First-principles data

Crystal & Symmetry & System & Functional & Result \\
\hline
ZnRuSbO6 & No. 102 & recoil-free γ-ray resonance absorption by antimony-121 & r²SCAN & isomer shift at Sb nuclei (InSb standard) 7.73 mm/s; electric quadrupole interaction parameter eQV_zz for antimony 1.52 mm/s; electric field gradient Vzz at Sb -3.46 ×10²¹ V/m²; Sb-site field-gradient asymmetry parameter 0.08 \\
USe2Cl2 & C2/m & - & r2SCAN+rVV10 & theoretical smallest direct gap 1.00 eV; theoretical E_gap with SO coupling 0.91 eV \\
CaAuF4 & No. 140 & - & r²SCAN & per-atom electron population of the occupied Au(5d) states 9.2; DOS-weighted average of E − E_VBM over occupied Au 5d states -2.49 eV; per-atom electron population of the occupied F(2p) states 5.7; DOS-weighted average of E − E_VBM over occupied F 2p states -4.06 eV \\
MgCr4S8 & No. 160 & - & HSE06 & theoretical single-spin-channel band gap 2.40 eV \\